DFT results

With HSE06 + one-dimensional multiphonon theory, we obtain for a scandium atom occupying a hafnium lattice site in orthorhombic hafnium oxide (HfO2) (Pca21) (μ_tot(q = +1) = 2 μB, μ_tot(q = 0) = 1 μB) (remark: the same atoms are lower as another defect; from an extrapolated curve; such values missed their lab check badly, and real capture can be far faster) a direct MPE hole capture cross section at room temperature (initial charge 0) of 2.8e-15 cm², a direct MPE hole capture cross section at 150 K (initial charge 0) of 1.6e-15 cm², a direct MPE hole capture cross section at 450 K (initial charge 0) of 3.8e-15 cm², a hole trapping coefficient at room temperature via direct multiphonon emission, trap charge state 0 prior to capture of 1.8e-08 cm³/s and a local Arrhenius activation energy of the cross-section for capturing a hole at charge 0, near 300 K of 0.02 eV.

Calculations on Ir on Ti's site in tetragonal SrTiO3 (I4/mcm) (net spin 2 μB at charge +1 and 1 μB at charge 0) with DD-r²SCAN + one-dimensional multiphonon theory with HSE06 coupling (remark: the carrier changes its orbital on the way; depends on the cell's size; may include a distortion of the host itself; from an extrapolated curve; depends on where the coupling is taken; such values missed their lab check badly, and real capture can be far faster) yield a direct MPE hole capture cross section at room temperature (initial charge 0) of 1.3e-18 cm².

With HSE06 + one-dimensional multiphonon theory, we obtain for the complex formed by a carbon atom occupying an oxygen lattice site and interstitial hydrogen in alpha-alumina (μ_tot(q = +1) = 0 μB, μ_tot(q = 0) = 1 μB) (remark: a lower electronic state was found; one vibration describes it poorly; from an extrapolated curve; other routes probably dominate; depends on where the coupling is taken; such values missed their lab check badly, and real capture can be far faster) an electron capture cross section by direct multiphonon emission at room temperature for the defect in charge state +1 of 2.2e-17 cm², an electron capture cross section by direct multiphonon emission at 150 K for the defect in charge state +1 of 4e-17 cm², an electron capture cross section by direct multiphonon emission at 450 K for the defect in charge state +1 of 1.6e-17 cm², an electron capture coefficient Cn at room temperature by direct multiphonon capture, initial charge state +1 of 4.1e-10 cm³/s and an activation energy of the electron capture cross-section near 300 K, charge state +1 of -0.02 eV.

With HISS + one-dimensional multiphonon theory with HSE06 coupling, we obtain for Mg on Zn's site next to a vacancy of In in InGaZnO4 (P2/m) (with its cations ordered, on the In site with 6 O neighbours at a mean 2.19 Å, net spin 1 μB at charge -2 and 0 μB at charge -3) (remark: the same atoms are lower as another defect; the pair isn't bound at some charges; from an extrapolated curve; other routes probably dominate; such values missed their lab check badly, and real capture can be far faster) a direct MPE hole capture cross section at room temperature (initial charge -3) of 7e-16 cm².

With r²SCAN + one-dimensional multiphonon theory with HSE06 coupling, we obtain for a manganese atom occupying an aluminum lattice site in wurtzite aluminum nitride (P63mc) (μ_tot(q = 0) = 4 μB, μ_tot(q = -1) = 5 μB) (remark: from an extrapolated curve; other routes probably dominate; such values missed their lab check badly, and real capture can be far faster) a direct MPE hole capture cross section at room temperature (initial charge -1) of 1.3e-17 cm².

Calculations on Fe on Ga's site next to a vacancy of Ga in wurtzite GaN (P63mc) (net spin 5 μB at charge -1 and 6 μB at charge -2) with r²SCAN + one-dimensional multiphonon theory with HSE06 coupling (remark: may be a broken-symmetry spin state; the spin is unsure; a lower electronic state was found; the carrier's state changes on the way, so the curve is extrapolated; such values missed their lab check badly, and real capture can be far faster) yield an electron capture cross section by direct multiphonon emission at room temperature for the defect in charge state -1 of 4.3e-19 cm².

Calculations on a copper atom occupying a titanium lattice site in anatase (titanium dioxide) (μ_tot(q = +1) = 4 μB, μ_tot(q = 0) = 3 μB) with DD-r²SCAN + one-dimensional multiphonon theory with HSE06 coupling (remark: the same atoms are lower as another defect; from an extrapolated curve; other routes probably dominate; such values missed their lab check badly, and real capture can be far faster) yield an electron capture cross section by direct multiphonon emission at room temperature for the defect in charge state +1 of 2.2e-24 cm².

Calculations on Se on O's site in monoclinic ZrO2 (P21/c) (on the O site with 4 Zr neighbours at a mean 2.21 Å, net spin 0 μB at charge +4 and 1 μB at charge +3, in a metastable form at charge +3) with HSE06 + one-dimensional multiphonon theory (remark: it has rearranged away from the named sites; one charge is never the lowest (negative U); the carrier changes its orbital on the way; the host also self-traps holes; the repulsion is overstated; depends on where the coupling is taken; such values missed their lab check badly, and real capture can be far faster) yield a direct MPE hole capture cross section at room temperature (initial charge +3) of 8.1e-24 cm², a direct MPE hole capture cross section at 450 K (initial charge +3) of 1.2e-22 cm², a hole trapping coefficient at room temperature via direct multiphonon emission, trap charge state +3 prior to capture of 5.2e-17 cm³/s and a local Arrhenius activation energy of the cross-section for capturing a hole at charge +3, near 300 K of 0.18 eV.